DFT results

Q: What does rVV10 give for Ti₂MnSe₃S₃ (#8)?
A: The formation energy is -1.03 eV/atom.

Q: What does PET-OMat-S (machine-learned potential) give for Cr5Al (P4/mmm)?
A: The formation energy is -0.03 eV/atom.

Q: What does HSE give for NbVO₅ (#62)?
A: The formation energy is -2.62 eV/atom.

Task: estimate the r2SCAN+D4 result for Bi3InSe6 (P21/m) (remark: doubtful: it includes the strain energy of another functional's geometry).
Answer: formation energy -0.42 eV/atom

Q: What does r²SCAN give for CaCu3SiGe3O12 (R-3)?
A: The formation energy is -1.79 eV/atom.

Task: estimate the MACE-MPA-0 (machine-learned potential) result for SrPd₄In (#216).
Answer: formation energy -0.51 eV/atom

Q: What does GGA-PBEsol give for Pd2SnSe3 (P-3m1)?
A: The formation energy is -0.39 eV/atom.

Task: estimate the HSE result for CaGa2P2O7 (R32).
Answer: formation energy -2.14 eV/atom

Task: estimate the HSE result for LaYInGa (#216) (remark: doubtful: it includes the strain energy of another functional's geometry).
Answer: formation energy -0.61 eV/atom

Q: What does GGA-PBEsol give for CuHg₂AlSe₄ (#82)?
A: The formation energy is -0.40 eV/atom.

Task: estimate the AM05 result for Pt₆Cu₂Zn (#69) (remark: doubtful: it includes the strain energy of another functional's geometry).
Answer: formation energy -0.19 eV/atom

Task: estimate the r²SCAN result for Ba3TaNbTiO9 (P3m1).
Answer: formation energy -3.30 eV/atom

Q: What does r²SCAN give for Pb₂TeS (#47)?
A: The formation energy is -0.56 eV/atom.

Q: What does r²SCAN give for Ba₂SrCaTe₄ (#10)?
A: The formation energy is -2.03 eV/atom.

Q: What does HSE give for ZrSiSe4 (I41/a)?
A: The formation energy is -0.79 eV/atom.

Task: estimate the SG4 result for TaMoS₂Se₂ (#26) (remark: doubtful: it includes the strain energy of another functional's geometry).
Answer: formation energy -0.89 eV/atom

Q: What does PET-MAD-S 1.6 (machine-learned potential) give for Al₅As₃Sb₂ (#160)?
A: The formation energy is -0.43 eV/atom.

Q: What does HSE give for EuH₂ (#62) (remark: doubtful: it includes the strain energy of another functional's geometry)?
A: The formation energy is -0.61 eV/atom.

Q: What does optB88-vdW give for MgAg₂SiTe₄ (#121)?
A: The formation energy is -0.17 eV/atom.

Q: What does GGA-PBEsol give for Sr6AlGaO2 (Fm-3m)?
A: The formation energy is -1.22 eV/atom.

Q: What does GGA-PBEsol give for Sc₅AgSeS₇ (#160)?
A: The formation energy is -1.71 eV/atom.

Q: What does DFT-LDA give for MnNi2Al3 (P4/mmm) (remark: doubtful: it includes the strain energy of another functional's geometry)?
A: The formation energy is -0.54 eV/atom.

Q: What does DFT-LDA give for SrPb₃O₄ (#221) (remark: doubtful: it includes the strain energy of another functional's geometry)?
A: The formation energy is -1.64 eV/atom.

Task: estimate the GGA-PBEsol result for Rb₂MgFeH₆ (#164).
Answer: formation energy -0.29 eV/atom

Q: What does r2SCAN+rVV10 give for Zr₂NiAsP (#194)?
A: The formation energy is -1.32 eV/atom.

Task: estimate the rev-vdW-DF2 result for ZnCuW₂S₈ (#5).
Answer: formation energy -0.41 eV/atom

Task: estimate the PET-OMAD-S (machine-learned potential) result for Ru₅Pt₄ (#139).
Answer: formation energy 0.02 eV/atom

Q: What does BEEF-vdW give for Ca₃Zn₂Ga (#164) (remark: doubtful: it includes the strain energy of another functional's geometry)?
A: The formation energy is -0.32 eV/atom.

Q: What does PET-OMat-S (machine-learned potential) give for CaLaIr4AsP3 (Imm2)?
A: The formation energy is -0.80 eV/atom.

Task: estimate the r²SCAN result for NiPdGe (#189).
Answer: formation energy -0.29 eV/atom

Q: What does BEEF-vdW give for CaGeO₃ wollastonite (#2) (remark: doubtful: it includes the strain energy of another functional's geometry)?
A: The formation energy is -2.39 eV/atom.
In the lab, it shows a formation enthalpy of -1285.3 kJ/mol, or -2.6642 eV/atom (triclinic, 298 K).

Q: What does vdW-DF3-opt2 give for Pt₄S₂Se₃Te₃ (#6) (remark: doubtful: it includes the strain energy of another functional's geometry)?
A: The formation energy is -0.35 eV/atom.